a shorted capacitor of tetragonal (P4mm) BaTiO3 (001) between SrO-ended SrRuO3(001) electrodes, 21 cation planes thick, ending in TiO2, cubic perovskite SrRuO3 strained to fit the film, abrupt single-domain model, planes counted from the interface that the polarization points away from by r2SCAN+rVV10 (remark: not checked against measurements) → polar cation–anion offset (out of plane, cation plane no. 19) 0.10 Å, polar cation–anion offset (out of plane, cation plane no. 20) 0.09 Å, polar cation–anion offset (out of plane, cation plane no. 21) 0.06 Å